Simulation summary

With r2SCAN, we obtain for CsBiO(SO4) (P-1) a density of 5.22 g/cm³, an energy above competing phases of 63 meV/atom and a cohesive energy of 4.15 eV/atom.

Calculations on AgCsTe (Pmma) (spin polarisation off) with r2SCAN+rVV10 yield a density of 5.14 g/cm³ and a cohesive energy of 2.87 eV/atom.

Calculations on Al2Ga2ZnMgTe2Se6 (C2) with r2SCAN+rVV10 yield a density of 4.61 g/cm³, an energy above competing phases of 30 meV/atom and a cohesive energy of 3.58 eV/atom.

With r2SCAN, we obtain for PtNiCs4As4 (C2/m) a density of 5.40 g/cm³, an energy above competing phases of -3 meV/atom and a cohesive energy of 3.06 eV/atom.

With r2SCAN+rVV10, we obtain for Ag (P4132) a density of 10.28 g/cm³, an energy above competing phases of 59 meV/atom, a cohesive energy of 3.11 eV/atom and a states at Fermi level of 0.29 per eV per atom. Measurements on Ag (Fm-3m) find a density of 10.5 g/cm³ (pure) and a cohesive energy of 284.9 kJ/mol (heat of sublimation).

Calculations on GaNi3Ge2Si3 (Imm2) with revTPSS yield a density of 6.33 g/cm³ and a states at Fermi level of 0.26 per eV per atom.

Calculations on Ga6Ca5O14 (Cmc21) with r2SCAN yield a density of 4.13 g/cm³, an energy above competing phases of 2 meV/atom and a cohesive energy of 5.28 eV/atom.

With r2SCAN, we obtain for Re3ScN6 (P6322) a density of 10.12 g/cm³, an energy above competing phases of -155 meV/atom and a cohesive energy of 6.18 eV/atom.

Calculations on ZnCdNi6B4 (P6422) with r2SCAN yield a density of 8.06 g/cm³, an energy above competing phases of 42 meV/atom, a cohesive energy of 4.82 eV/atom and a states at Fermi level of 0.22 per eV per atom.

With r2SCAN, we obtain for chalcopyrite ZnSiAs2 (I-42d) a density of 4.71 g/cm³, an energy above competing phases of -106 meV/atom and a cohesive energy of 3.25 eV/atom. In experiments on it, the density is 4.7 g/cm³ (chalcopyrite).

With r2SCAN, we obtain for WTi4C5 (P63/mmc) a density of 7.14 g/cm³, an energy above competing phases of 6 meV/atom, a cohesive energy of 7.32 eV/atom and a states at Fermi level of 0.11 per eV per atom.

Calculations on Sn2Ca6O (Fm-3m) with r2SCAN yield a density of 3.45 g/cm³, an energy above competing phases of 30 meV/atom and a cohesive energy of 3.66 eV/atom.

Calculations on CsNi4As2 (P63/mmc) with r2SCAN yield a density of 6.84 g/cm³, an energy above competing phases of 43 meV/atom, a cohesive energy of 3.87 eV/atom and a states at Fermi level of 0.82 per eV per atom.

With r2SCAN+rVV10, we obtain for VRbN2 (Cmce) a density of 3.78 g/cm³ and a cohesive energy of 4.80 eV/atom.

Calculations on La6Ge6V5S22 (P-1) with r2SCAN+rVV10 yield a density of 4.53 g/cm³, an energy above competing phases of 73 meV/atom, a cohesive energy of 5.08 eV/atom and a states at Fermi level of 0.13 per eV per atom.

Calculations on BeAg8Pt19Ni8 (P-3m1) with r2SCAN yield a density of 15.85 g/cm³, an energy above competing phases of 55 meV/atom, a cohesive energy of 4.87 eV/atom and a states at Fermi level of 0.61 per eV per atom.

Calculations on ScAsS (P4/nmm) with r2SCAN+rVV10 yield a density of 4.67 g/cm³, an energy above competing phases of 31 meV/atom, a cohesive energy of 5.01 eV/atom and a states at Fermi level of 0.08 per eV per atom.

With r2SCAN+rVV10, we obtain for Sc2BeTe4 (Pnma) a density of 5.13 g/cm³, an energy above competing phases of 38 meV/atom and a cohesive energy of 4.31 eV/atom.

With r2SCAN, we obtain for TaY5N6 (C2/m) a density of 7.20 g/cm³, an energy above competing phases of 29 meV/atom, a cohesive energy of 6.60 eV/atom and a states at Fermi level of 0.19 per eV per atom.

With r2SCAN+rVV10, we obtain for PbSb2O6-type SrSb2O6 a density of 5.49 g/cm³, an energy above competing phases of -86 meV/atom and a cohesive energy of 4.87 eV/atom.

Calculations on LiB22N22 (C2/m) with r2SCAN+D4 yield a density of 2.34 g/cm³, an energy above competing phases of 36 meV/atom and a states at Fermi level of 0.00 per eV per atom.

With r2SCAN+rVV10, we obtain for CdCuLiSiSe4 (I-4) a density of 4.75 g/cm³, an energy above competing phases of 6 meV/atom and a cohesive energy of 3.54 eV/atom.

Calculations on LiPt3Si6 (Immm) with r2SCAN yield a density of 8.37 g/cm³, an energy above competing phases of 183 meV/atom, a cohesive energy of 5.02 eV/atom and a states at Fermi level of 0.37 per eV per atom.

Calculations on microcline (AlKSi3O8) with PBEsol yield a density of 2.53 g/cm³ and an energy above competing phases of -16 meV/atom. In the lab, it shows a density of 2.556 g/cm³ (microcline, 298 K).